DFT results

Q: What does DFT-PBEsol give for the (100) surface of NbSe₄ in P4/mcc, tetragonal (11.8-Å-thick slab)?
A: The vacuum work function is 5.25 eV.